Computed values

formula	symmetry	system	method	result
ZnSnO3	R32	-	DFT (PBE)	density 6.537 g/cm³; mean distance to the nearest neighbour 2.051 Å; lattice constant a 5.330 Å; lattice constant c 14.38 Å; mean distance from the Zn site to its 6 nearest neighbours 2.180 Å
Cu3V2Sb4	P63/mmc	-2.25% uniaxial strain along [1-100]	DFT (PBEsol)	density of states within about 0.4 eV of the Fermi level 0.452 states/eV per atom; energy relative to the unstrained cell 5.080 meV/atom; uniaxial stress, positive in tension -3.933 GPa